Simulation summary

Compound & Space group & Case & Theory & Remark & Result \\
\hline
Bi$_3$Ca$_2$Zn$_2$ & P$\bar{1}$ & lead on the bismuth site (next to 1 Bi, 6 Ca and 1 Zn), on 1 of 12 sublattice sites & HISS & - & electronic DOS in a window of about ±0.4 eV centered on the Fermi energy 0.119 states/eV per atom \\
La2IrPd & Fm-3m & Ni substituting for Ir, 1 in 8 & r2SCAN+rVV10 & - & substitution energy 1.09 eV \\
GeLa$_2$SiZn$_2$ & C222$_1$ & - & SOGGA & - & volume 21.7 Å3/atom \\
O$_4$V$_2$Zn & R3m & neutral oxygen vacancy defect (site 4 of 4), pure-element reservoirs, 28-atom supercell & hybrid DFT (HSE06) & doubtful: it includes the strain energy of another functional's geometry & formation energy E$_f$ 4.87 eV \\